compound; space group; system; functional; mean density of states in a window of roughly ±0.4 eV centred on E_F [states/eV per atom]
Hf4TaSe10; No. 164; neutral Hf on the Se site (site 3 of 5), calculated in a cell of 45 atoms; r2SCAN+D3(BJ)-ATM; 0.377